DFT results

compound	case	method	remark	transition-state H–C distance (reacting atoms) [angstrom]	transition-state Ru–O distance (reacting atoms) [angstrom]	transition-state O–H distance (reacting atoms) [angstrom]	shortest of the 5 reacting Ru–C distances at the transition state [angstrom]	d(Ru–C)_TS, longest of 5 reacting pairs [angstrom]
amorphous SiO2 with 4.1 OH/nm²	reaction O-H* + Ru(EtCp)2 → O-Ru(EtCp)* + EtCpH (Ru(EtCp)2 = bis(ethylcyclopentadienyl)ruthenium) at a full inhibitor layer of bis(dimethylamino)dimethylsilane (bound by SiMe2(NMe2)2 + H* → SiC4H12N* + C2H7N; 2.1 per nm²), less one molecule per cell,, 1.45 nm² periodic slab model	r2SCAN+rVV10	one patch of a glass that a learned potential made; the reference layer relaxed to a lower form; the slab has a lower form	1.15	2.79	1.75	2.17	2.40